Simulation summary

- Mo(110), with half a layer of O in threefold hollows (2×1), surface Mo atom (bonded to O and 10 Mo, and to O of the adsorbate; 1.0 Å below the adsorbate-free surface's top heavy atom) beside intact adsorbed benzaldehyde, coverage 0.89 per nm²: r2SCAN+rVV10 molybdenum–oxygen bond length 2.07 Å, min. Mo-Mo bond distance 2.59 Å, length of the longest molybdenum–molybdenum bond 3.22 Å, bond length between surface Mo and adsorbate O 2.10 Å